Ru8Pb5O26 (R-3m) | r2SCAN | net magnetic moment: 0.00 μB/atom